* intermediate in the aqueous cleavage of the Si-O bond of Si(OH)3-OGa(OH)2(H2O) (a cluster model of a silicate of Ga) by H3PO4, 3 further explicit waters, etchant at 1 mol/L, associative path; at this point: adduct: ωB97M-V/SMD//B3LYP-D4 Si-O WBO (bond to leaving group) 0.43
* second intermediate in the aqueous cleavage of the Si-O bond of SiF3-OSi(NH2)3 (a cluster model of silicon oxynitride) by H3PO4, 3 further explicit waters, etchant at 1 mol/L, associative path; at this point: adduct: ωB97M-V/SMD//B3LYP-D4 Si-O WBO (bond to leaving group) 0.54, q_IAO(central Si) 1.94 e, IAO atomic charge on the departing O atom -0.99 e
* second intermediate in the aqueous cleavage of the Si-O bond of SiF3-OB(OH)2 (a cluster model of borosilicate glass) by acid hydrolysis with H3O⁺, 3 further explicit waters, etchant at 1 mol/L, associative path; at this point: adduct: ωB97M-V/SMD//B3LYP-D4 Si-O WBO (bond to leaving group) 0.65
* earliest intermediate in the hydrolysis under H3O⁺ acid of the Si-O bond joining SiF3 to OSiH3 (a SiO2 cluster model) in water, 4 further explicit waters, etchant at 1 mol/L, associative path; at this point: adduct: ωB97M-V/SMD//B3LYP-D4 Si-O WBO (bond to leaving group) 0.67, q_IAO(central Si) 2.04 e, IAO atomic charge on the departing O atom -1.00 e
* fourth transition state in the aqueous cleavage of the Si-O bond of SiF3-OZr(OH)3 (a cluster model of a silicate of Zr) by F⁻, 3 further explicit waters, etchant at 1 mol/L, associative path; at this point: Si-O breaks: ωB97M-V/SMD//B3LYP-D4 Si-O WBO (bond to leaving group) 0.07, q_IAO(central Si) 2.03 e, IAO atomic charge on the departing O atom -0.90 e
* intermediate in the aqueous cleavage of the Si-O bond of Si(OSiH3)2(O⁻)-OSiH3 (a cluster model of SiO2 in an alkali) by water, 3 further explicit waters, in pure water, associative path; at this point: adduct: ωB97M-V/SMD//B3LYP-D4 Si-O WBO (bond to leaving group) 0.52, q_IAO(central Si) 1.84 e, IAO atomic charge on the departing O atom -1.02 e
* fourth intermediate in the aqueous cleavage of the Si-O bond of SiF3-OSiH3 (a cluster model of SiO2) by OH⁻, 6 further explicit waters, etchant at 1 mol/L, associative path; at this point: adduct: ωB97M-V/SMD//B3LYP-D4 Si-O WBO (bond to leaving group) 0.34, q_IAO(central Si) 1.93 e, IAO atomic charge on the departing O atom -0.85 e
* first intermediate of Si–O bond scission in Si(OH)2F-OSiH3 (SiO2 cluster model) by aqueous HF2⁻, 2 further explicit waters, etchant at 1 mol/L, associative path; at this point: adduct: ωB97M-V/SMD//B3LYP-D4 Si-O WBO (bond to leaving group) 0.68, q_IAO(central Si) 1.95 e, IAO atomic charge on the departing O atom -1.02 e